Calculations on a surface O atom (bonded to W of the adsorbate; 2.8 Å above the adsorbate-free surface's top heavy atom) beside reacted WF6 (split into F5OW (with O from the slab, on Hf) and F (on Hf)) on bare m-HfO2(001) surface (coverage 0.95 per nm²) with r2SCAN ΔSCF on r2SCAN+rVV10 geometries (remark: its lab check passed, but had no case like this; the surface is metastable, as it has a lower form; other products may be lower; less sure, as electrons probably drifted into a level that the hole pulls down) yield a core-level O 1s binding energy (from the vacuum level of the adsorbate-free surface, calibrated to one measured line) of 538.30 eV, a core-level O 1s binding-energy shift (relative to the substrate's own line) of 2.26 eV and a final-state (screening) part of the O 1s shift (relative to the substrate's own line) of 0.24 eV.
With PBEsol ΔSCF on r2SCAN+rVV10 geometries, we obtain for an O atom (in C4H8O; bonded to C, and to Si of the surface) of reacted butanal (inserted into a surface Si-Si bond) on chlorine-passivated Si(100)-2×1 surface with a single Cl on every dimer atom (coverage 0.85 per nm²) (remark: other products may be lower) a core-level O 1s binding energy (from the vacuum level of the adsorbate-free surface, calibrated to one measured line) of 537.19 eV.
Calculations on an O atom (bonded to N, and to Al of the surface) of intact adsorbed N2O on amorphous Al2O3 with 7.2 F atoms/nm² (coverage 0.90 per nm²) with r2SCAN ΔSCF on r2SCAN+rVV10 geometries (remark: its lab check passed, but had no case like this; one small patch, and a learned potential made the glass; the surface is metastable, as it has a lower form) yield a core-level O 1s binding energy (from the vacuum level of the adsorbate-free surface, calibrated to one measured line) of 542.79 eV, a core-level O 1s binding-energy shift (relative to the substrate's own line) of 5.07 eV, an initial-state part of the O 1s shift (relative to the substrate's own line) of 3.83 eV and a final-state (screening) part of the O 1s shift (relative to the substrate's own line) of 1.24 eV.
Calculations on a surface O atom (bonded to H and Si, and to Hf of the adsorbate; level with the adsorbate-free surface's top heavy atom) beside intact adsorbed Hf(OEt)4 on low-cristobalite SiO2 (101) facet terminated by single silanols at 4.9/nm² (coverage 0.61 per nm²) with HSE06 ΔSCF on r2SCAN+rVV10 geometries (remark: its lab check passed, but had no case like this; at best metastable, as a reacted form is lower) yield a core-level O 1s binding energy (from the vacuum level of the adsorbate-free surface, calibrated to one measured line) of 538.83 eV and a core-level O 1s binding-energy shift (relative to the substrate's own line) of 0.88 eV.
With LAK ΔSCF on r2SCAN geometries, we obtain for an O atom (bonded to 1 Al at 1.73 Å and 1 Ta at 1.85 Å with an angle of 129°; 1.9 Å into the amorphous Al2O3 from the electrode's outer plane) in a stack of amorphous Al2O3 between TaN(001) electrodes with 4.8 more O per nm² (remark: atoms' shifts narrowly missed their lab check; one small model of the interface; the stack has a lower, rebuilt form; the oxide's binding energies are probably too high) a core-level O 1s binding energy (from the Fermi level, calibrated to one measured line) of 530.57 eV.
With RPBE ΔSCF on r2SCAN+rVV10 geometries, we obtain for an O atom (bonded to 2 Si; one of 4 alike) of gaseous octamethylcyclotetrasiloxane (OMCTS) (isolated molecule) a core-level O 1s binding energy (from the vacuum level, calibrated to one measured line) of 536.90 eV and a core-level O 1s binding-energy shift (relative to O bonded to 2 H in gaseous H2O) of -3.00 eV.
Calculations on an added O atom (bonded to 4 Ti at 1.90 to 1.91 Å; 3.2 Å into the electrode from the electrode's outer plane) at interstitial O (3.2 Å into the electrode from the electrode's outer plane) in a stack of amorphous Al2O3 sandwiched between TiN(001) electrodes with 5.2 additional O atoms/nm² with r2SCAN ΔSCF (remark: atoms' shifts narrowly missed their lab check; one small model of the interface; the stack has a lower, rebuilt form) yield a core-level O 1s binding energy (from the Fermi level, calibrated to one measured line) of 530.44 eV.
Calculations on an O atom (bonded to C, and to Si of the surface) of intact adsorbed hexafluoroacetylacetone (enol) on clean, dimerized Si0.5Ge0.5(100) with p(2x2) dimer buckling (coverage 0.82 per nm²) with PBEsol ΔSCF on r2SCAN+rVV10 geometries (remark: its lab check passed, but had no case like this; one random arrangement of the alloy) yield a core-level O 1s binding energy (from the vacuum level of the adsorbate-free surface, calibrated to one measured line) of 537.32 eV.